First-principles data

[LDA] Y2RePt3Si4 (P-4m2): volume = 16.6 Å³/atom
[MACE-MPA-0 (machine-learned potential)] LaLuO3 (R-3c): ΔE_f = -3.69 eV/atom
[r²SCAN] NbVRh6 (P-6m2): DOS within ~0.2 eV of E_F = 0.625 states/eV per atom, VRH shear modulus G = 137.6 GPa, Young's modulus E in the Hill approximation = 353.6 GPa, c11 = 471.9 GPa, c12 = 172.8 GPa, c13 = 165.2 GPa
[HSE06] Nb6Fe7 (R-3m), at 2 GPa: computed energy gap = 0.00 eV
[PET-OMat-S (machine-learned potential)] CoNiCu6 (P4/mmm): volume = 11.6 Å³/atom
[r²SCAN] Cu7Pd2 (P-31m): volume = 12.4 Å³/atom
[GW (G0W0 from PBEsol)] Ba2La2O5 (P2_1/c) (remark: doubtful: the step to a band edge, which was taken from another method's bands, may not hold here): computed energy gap = 5.48 eV
[HSE06+D3(BJ)] HfZr2Se6 (P-31c): computed energy gap = 1.02 eV
[N12-SX] MnSnCl6 (P312), constrained to the MgSnCl6 lattice: maximum local spin moment = 4.441 μ_B
[HISS] Ce2O2Te (I4/mmm): maximum local spin moment = 0.918 μ_B
[GGA-PBEsol] Sc5Sb (Cmmm), at 1 GPa: volume = 22.1 Å³/atom
[GGA-PBEsol] chalcopyrite AgAlS2: bulk modulus K = 75 GPa
[PBEsol+DMFT] Co3Ni3Pt2 (Pmmm): max. long-lived d moment (PM state) = 1.242 μ_B, largest instantaneous d-electron local moment = 1.767 μ_B, mass enhancement factor = 2.665
[HSE06] SrMg2Ag4 (I4/mmm): computed energy gap = 0.00 eV
[MACE-MPA-0 (machine-learned potential)] LaCrH6 (R-3m) (remark: not the ground state): ΔE_f = -0.23 eV/atom
[GGA-PBEsol] YLuTa2N4O2 (Fmm2): effective mass of electrons = 0.43 m0